Within transition-state theory on RPBE//r²SCAN+rVV10, the reaction SiH2Cl2(g) → SiH2Cl* + Cl* (dissociative adsorption) at the two atoms of one dimer (bare Si and bare Si) on hydrogen-covered Si(001)-(2×1) surface, apart from the reaction site, with one tin atom in the nearest equivalent top-layer site that has no bond to the reaction site (2.36 nm² cell) (remark: r2SCAN+rVV10 missed its lab check on barriers) is found to have a log₁₀ of the rate of crossing the barrier from the gas, per free site, in s⁻¹, at p = 1 Torr and T = 400 °C of -1.0, a log₁₀ of the rate of crossing the barrier from the gas, per free site, in s⁻¹, at p = 1 Torr and T = 600 °C of -0.4, a log₁₀ of the rate of crossing the barrier from the gas, per free site, in s⁻¹, at p = 1 Torr and T = 800 °C of 0.0 and a log₁₀ of the rate of crossing the barrier from the gas, per free site, in s⁻¹, at p = 1 Torr and T = 1000 °C of 0.3.

Within r²SCAN on HSE06 geometries, Ge on N's site in wurtzite GaN [P63mc] (charge +1, spin 1, about C3v symmetry, nucleus: Ga with 3 N at 1.94 Å and 1 Ge at 2.26 Å, 2.26 Å from the atom with the most spin) (remark: the isotropic part lacks core polarization; in a test radical the isotropic part was over 25% off the all-electron value) is found to have an isotropic hf interaction constant a of ⁶⁹Ga of -52.1 MHz and an anisotropic part (A∥ − a_iso)/2 of the ⁶⁹Ga hyperfine interaction of -2.04 MHz.

Within CCSD(T)//ωB97X-D3(BJ), the gas-phase dissociative electron attachment e⁻ + HfOI → HfI⁻ + O (remark: not checked against measurements) is found to have a thermodynamic threshold (T = 0 K) of 6.78 eV.

Within r2SCAN, an O atom (bonded to 2 Ga and 1 Zn; 3.11 Å from the defect) at an O vacancy (charge 0; the missing O was bonded to 2 In, 1 Ga and 1 Zn; nearest metals Ga at 1.5 Å, Zn at 2.2 Å, In at 2.3 Å, In at 2.8 Å and Ga at 3.3 Å) in amorphous InGaZnO4 cooled from the melt at 270 K/ps (remark: such values missed their lab check; a learned potential made the glass) is found to have a ¹⁷O QCC (C_Q) of 5.08 MHz and a quadrupolar asymmetry of 0.45.

A Zn atom (bonded to 5 O; to 4 O without the defect; 3.31 Å from the defect) at an O vacancy holding one H (charge -1; as H on metal; the missing O was bonded to 1 In, 1 Ga and 2 Zn; nearest metals Ga at 1.5 Å, In at 1.9 Å, Zn at 2.2 Å, In at 3.0 Å and In at 3.6 Å) in amorphous In-Ga-Zn oxide (In:Ga:Zn = 2:1:2) was studied in r2SCAN (remark: not checked against measurements; a learned potential made the glass; metals trap two of the electrons, and in HSE06 such forms are almost never as stable as charge +1; without the cell's charged background, about 0.2 eV higher per unit of positive charge; with the core hole its sign may differ), where its Zn 1s binding energy shift without final-state effects, relative to the Zn average in the defect-free film equals -0.36 eV and its initial-state contribution to the Zn 1s binding energy shift, referenced to the same atom with no defect present equals -0.30 eV.

Within PBEsol + Boltzmann transport with a constant mean free path, TaNi2Te2 [Pnma] (r2SCAN structure, axes b < a < c) (remark: the same calculation in r2SCAN missed its lab check; without dispersion, so weakly bound layers or chains may lie too far apart; the mean Hall coefficient's sign depends on the scattering that is assumed; so anisotropic that a polycrystal's value can lie far from the mean; numerically unsure, as it hardly conducts in one direction) is found to have a weak-field ordinary Hall coefficient at 295 K with the magnetic field along the a axis of 6.68 ×10⁻¹⁰ m³/C, an ordinary R_H (B ∥ b, B → 0, 295 K) of -15.0 ×10⁻¹⁰ m³/C, an ordinary weak-field Hall coefficient at 295 K with the field along the c axis (negative for electron-like carriers) of 5.81 ×10⁻¹⁰ m³/C and a direction-averaged ordinary low-field Hall coefficient R_H at 295 K (negative for electrons) of -0.826 ×10⁻¹⁰ m³/C.

Within rev-vdW-DF2, the reaction 4 Al3Ti(s) + TiCpCl3(g) → AlCl3(s) + 5 TiC(s) + 11 Al(s) + 5/2 H2(g) (remark: this method missed its lab check, putting depositions too far uphill) is found to have an electronic reaction energy ΔE_r of -3.36 eV, a reaction free energy ΔG(T = 200 °C, p_i = 1 bar for each gas) of -4.58 eV, a reaction free energy ΔG(T = 300 °C, p_i = 1 bar for each gas) of -4.71 eV and a reaction free energy ΔG(T = 400 °C, p_i = 1 bar for each gas) of -4.83 eV.

the gas-phase dissociative electron attachment e⁻ + YEtCl2 → YEtCl + Cl⁻ was studied in CCSD(T)//ωB97X-D3(BJ) (remark: not checked against measurements), where its thermodynamic threshold (T = 0 K) equals 2.02 eV.

A Ta_Si center in tetragonal GeSi3 [P-4m2] (an ordered alloy, on the 2g site with 2 Si + 2 Ge neighbours at a mean 2.38 Å) was studied in DD-RSH-CAM, where its nearest-neighbour Ta–Si distance, charge state +1 equals 2.47 angstrom, its Ta displacement from the ideal lattice site, charge state +1 equals 0.87 angstrom, its nearest-neighbour Ta–Si distance, charge state 0 equals 2.50 angstrom, its Ta displacement from the ideal lattice site, charge state 0 equals 0.01 angstrom, its nearest-neighbour Ta–Si distance, charge state -1 equals 2.49 angstrom and its Ta displacement from the ideal lattice site, charge state -1 equals 0.03 angstrom.

Within scalar-relativistic r²SCAN, a single gas-phase pair of neutral K and W atoms (lowest electronic state found) is found to have an energy of the second-lowest electron configuration found relative to the lowest at r = 0.35 Å of 0.45 eV, an energy of the second-lowest electron configuration found relative to the lowest at r = 0.6 Å of 0.23 eV, an energy of the second-lowest electron configuration found relative to the lowest at r = 0.7 Å of 0.09 eV, an energy of the second-lowest electron configuration found relative to the lowest at r = 0.9 Å of 0.56 eV, an energy of the second-lowest electron configuration found relative to the lowest at r = 1 Å of 0.03 eV and an energy of the second-lowest electron configuration found relative to the lowest at r = 1.1 Å of 0.07 eV.

Within r²SCAN ΔSCF, an O atom (of a hydroxyl; neighbours Ga at 1.90 Å (which has 3 O), Ga at 2.02 Å (5 O); H at 0.976 Å; 0.98 Å from the defect) at an O vacancy holding two H (charge +2; as one H on metal and a hydroxyl; the missing O was bonded to 2 Ga and 2 Zn; nearest metals Ga at 1.8 Å, Zn at 2.6 Å, Zn at 2.9 Å, Ga at 3.0 Å and Zn at 3.1 Å) in amorphous Ga-Zn oxide (Ga:Zn = 1:1) (remark: a learned potential made the glass; without the cell's charged background, about 0.2 eV higher per unit of positive charge) is found to have an O 1s BE shift vs. mean O BE of the defect-free film of 1.47 eV.

gaseous SnBrI (name: bromoiodotin) was studied in binary-encounter-Bethe (BEB) theory on Hartree-Fock orbitals with an ωB97M-V threshold (remark: not checked against measurements), where its total ionization cross section at an incident electron energy of 10 eV equals 0.201 Å², its total ionization cross section at an incident electron energy of 12 eV equals 1.47 Å², its total ionization cross section at an incident electron energy of 15 eV equals 4.25 Å², its total ionization cross section at an incident electron energy of 20 eV equals 7.86 Å², its total ionization cross section at an incident electron energy of 30 eV equals 11.7 Å² and its total ionization cross section at an incident electron energy of 50 eV equals 13.6 Å².

A Ga atom (bonded to 5 O; to 4 O without the defect; 3.09 Å from the defect) at an O vacancy (charge +2; the missing O was bonded to 3 Ga; nearest metals Ga at 1.9 Å, Ga at 2.1 Å, Ga at 2.3 Å, Ga at 3.0 Å and Ga at 3.1 Å) in Ga2O3 in the amorphous state was studied in HSE06 on r²SCAN geometries (remark: such values missed their lab check; a learned potential made the glass; includes a lasting rearrangement of the glass; the sign means little, as η is near 1), where its ⁷¹Ga QCC (C_Q) equals 13.4 MHz.

Within r²SCAN+rVV10, SiMe3Cl adsorbed on aminated monoclinic HfO2(001), with 3.8 bridging NH2 and 3.8 bridging OH per nm² (coverage 0.95 per nm², intact) (remark: the surface is metastable, as it has a lower form; at best metastable, as a reacted form is lower in r2SCAN+rVV10) is found to have a shortest interfacial Cl-Hf bond, adsorbate Cl to substrate Hf of 3.42 angstrom and a largest change in Si–Cl bond distance upon adsorption of 0.018 angstrom.

Within HISS, the Be_Al–v_Al pair in aluminum nitride (net spin 1 μB at charge +1 and 0 μB at charge 0, in a metastable form at charge +1) (remark: the same atoms are lower as another defect; may be a broken-symmetry spin state; the spin is unsure; such barriers missed their lab check, and real ones can be far lower) is found to have a ΔE_b for hole capture, q = 0 (classical, from potential energy curves along the configuration coordinate) of 0.02 eV and a Marcus barrier for hole capture in charge state 0 of 0.01 eV.

A Zn_N center in cubic zirconium mononitride [Fm-3m] was studied in r2SCAN, where its q_Bader(Zn) equals -1.60 e, its local magnetic moment on Zn equals 0.0 μ_B, its Ω_rel equals 12.9 Å^3 and its minimum Zn-Zr distance equals 2.44 angstrom.

Within LAK on r²SCAN geometries, a Ga atom (bonded to 4 O at 1.85 to 1.86 Å) in amorphous In-Ga oxide (In:Ga = 1:2) (defect-free, quenched sample 1) (remark: such values missed their lab check; a learned potential made the glass; the sign means little, as η is near 1) is found to have a ⁷¹Ga QCC (C_Q) of -13.6 MHz.

Within DD-RSH-CAM, a F_i center in rhombohedral PZT 50/50 [R3m] (remark: the guest may have taken a host atom's site) is found to have a nearest-neighbour F–Ti distance, charge state +1 of 2.06 angstrom.

The band of the up-and-down vibration of H bonded to three Mo (mixed with the in-plane vibration of H bonded to three Mo; one mode per cell) at the reacting site before the step F* + H* → HF (earlier: HF dissociates at a bond to H) on pristine Mo(110) slab (1.1 nm² cell) was studied in rev-vdW-DF2 (remark: such values missed their lab check in r2SCAN+rVV10), where its harmonic vibrational frequency equals 1141 cm-1.

Within r²SCAN+rVV10, the reaction BH* → B* + H* (decomposition of an adsorbed fragment; the group's H moves to a surface Ge atom that is bonded to its site) bridging neighbouring atoms of two dimers in one row (Si and Si) on otherwise clean Si0.5Ge0.5(001)-2×1 with its in-plane lattice constant fixed to that of Si (strain −2.0%) (2.36 nm² cell) (remark: one random arrangement of the alloy; the reference surface relaxed to a lower form; the surface rearranged as it relaxed) is found to have a zero-point energy difference between transition state and initial state of -0.12 eV and a change in the calculated reaction energy on including ZPE of -0.04 eV.

Within r2SCAN, a Zn atom (bonded to 4 O; 2.59 Å from the defect) (the lower in shift of 2 such) at interstitial H (charge -1; as a hydroxyl; nearest metals Zn at 2.6 Å, Zn at 2.6 Å, Ga at 2.6 Å, Ga at 2.6 Å and In at 2.9 Å) in amorphous InGaZnO_x (In/Ga/Zn molar ratio 1/1/2) (remark: not checked against measurements; a learned potential made the glass; metals trap two of the electrons, and in HSE06 such forms are almost never as stable as charge +1; includes a lasting rearrangement of the glass; without the cell's charged background, about 0.2 eV higher per unit of positive charge; with the core hole its sign may differ) is found to have a Zn 1s binding energy shift without final-state effects, relative to the Zn average in the defect-free film of 0.00 eV and an initial-state contribution to the Zn 1s binding energy shift, referenced to the same atom with no defect present of 0.10 eV.

Within transition-state theory on ωB97M-V//r²SCAN+rVV10, SnCl4 adsorbed on dried amorphous SiO2, with strained, exposed Si and 1.4 free OH per nm² (1.45 nm² cell) (remark: not checked against measurements; one patch of a glass that a learned potential made; the slab has a lower form) is found to have a molecular desorption activation energy from the local Arrhenius slope at 250 °C of 0.79 eV, a log10 k_des (k_des in s⁻¹) for desorption of the intact molecule at 150 °C of 7.5, a log10 k_des (k_des in s⁻¹) for desorption of the intact molecule at 250 °C of 9.3, a log10 k_des (k_des in s⁻¹) for desorption of the intact molecule at 350 °C of 10.5 and a log10 k_des (k_des in s⁻¹) for desorption of the intact molecule at 450 °C of 11.4.

An O atom (bonded to 2 In, 1 Ga and 1 Zn; 3.82 Å from the defect) at an O vacancy holding one H (charge +1; as H on metal; the missing O was bonded to 1 In and 2 Ga; nearest metals Ga at 1.8 Å, In at 2.2 Å, Ga at 2.9 Å, Ga at 3.4 Å and Ga at 3.6 Å) in amorphous InGaZnO_x (In/Ga/Zn molar ratio 2/3/1) was studied in r2SCAN (remark: such values missed their lab check; a learned potential made the glass; includes a lasting rearrangement of the glass), where its ¹⁷O QCC (C_Q) equals 1.70 MHz and its quadrupolar asymmetry equals 0.51.

Within r²SCAN+rVV10, a titanium film strained to the in-plane lattice constant of bare TiN(100) (3 monolayers) is found to have a WF of 4.04 eV, a shortest adlayer–N(substrate) interatomic distance, first adlayer of 2.05 angstrom, an unsigned Hirshfeld spin moment per atom in the outermost layer of 0.99 μ_B and a d-band centre of the outermost atomic layer, referenced to the Fermi energy of 1.17 eV.